Computed values

a-Ga-Zn-O (cation ratio Ga:Zn = 1:2), H atom (of a hydroxyl; nearest O at 1.003 and 1.70 Å; its O has Ga at 1.88 Å (which has 4 O), Zn at 1.98 Å (4 O), Zn at 2.24 Å (5 O)) at interstitial H (charge +1; as a hydroxyl; nearest metals Ga at 2.4 Å, Zn at 2.5 Å, Zn at 2.5 Å, Zn at 2.6 Å and Zn at 2.8 Å) | HSE06 on r²SCAN geometries (remark: such values missed their lab check, which had only other elements; a learned potential made the glass; includes a lasting rearrangement of the glass) | quadrupole coupling C_Q of ²H: 0.187 MHz | field-gradient asymmetry η: 0.07
Sr-site-substituted SrTiO$_3$ in the perovskite structure (4 Ca per 8 f.u.), epitaxial (001) film, in-plane biaxial strain of +1%, single quasirandom supercell in space group Pm, a ≤ b in pseudocubic notation | LDA (remark: not checked against measurements; for one orientation of the dopants) | lattice constant a: 3.861 Å | lattice constant b: 3.861 Å | lattice constant c: 3.780 Å | volume per formula unit: 56.35 Å³